First-principles data

## gamma-Fe2WO6, element: Fe
PBEsol+U+V results
average U value from linear response theory: 6.46 eV
average metal–ligand intersite Hubbard V from linear response: 1.24 eV
d character of the VBM (PBEsol+U+V): 10 %

## Sr16V12O39 (P1), element: V
PBEsol+U+V results
average U value from linear response theory: 6.60 eV
average metal–ligand intersite Hubbard V from linear response: 1.52 eV
d character of the VBM (PBEsol+U+V): 39 %

## monoclinic Ti2VO5 (C2/c), element: V
PBEsol+U+V results
average U value from linear response theory: 6.88 eV
average metal–ligand intersite Hubbard V from linear response: 1.23 eV
d character of the VBM (PBEsol+U+V): 74 %

## double perovskite La2NiIrO6, element: Ir
PBEsol+U+V results
average U value from linear response theory: 4.81 eV
average metal–ligand intersite Hubbard V from linear response: 0.79 eV
d character of the VBM (PBEsol+U+V): 33 %

## Ti2VO4 (C2/c), element: V
PBEsol+U+V results
average U value from linear response theory: 6.45 eV
average metal–ligand intersite Hubbard V from linear response: 0.95 eV
d character of the VBM (PBEsol+U+V): 71 %

## NdFeO3 perovskite, element: Fe
PBEsol+U+V results
average U value from linear response theory: 6.20 eV
average metal–ligand intersite Hubbard V from linear response: 0.91 eV
d character of the VBM (PBEsol+U+V): 13 %

## MnSn2O6 (P42/mnm), element: Mn
PBEsol+U+V results
average U value from linear response theory: 7.78 eV
average metal–ligand intersite Hubbard V from linear response: 1.31 eV
d character of the VBM (PBEsol+U+V): 0.00 %

## orthorhombic Sr2Cu3O5 (Cmmm), element: Cu
PBEsol+U+V results
average U value from linear response theory: 9.73 eV
average metal–ligand intersite Hubbard V from linear response: 1.20 eV
d character of the VBM (PBEsol+U+V): 7 %

## K2NiF4-type Sr2VO4, element: V
PBEsol+U+V results
average U value from linear response theory: 6.61 eV
average metal–ligand intersite Hubbard V from linear response: 1.51 eV
d character of the VBM (PBEsol+U+V): 31 %

## calcite-type VBO3, element: V
PBEsol+U+V results
average U value from linear response theory: 6.07 eV
average metal–ligand intersite Hubbard V from linear response: 1.03 eV
d character of the VBM (PBEsol+U+V): 28 %